Computed values

We ran r2SCAN meta-GGA on NiPd₃Ge₄ (space group Pm, monoclinic) and found that its mean interatomic distance between germanium and its 6 nearest neighbouring atoms is 2.542 Å.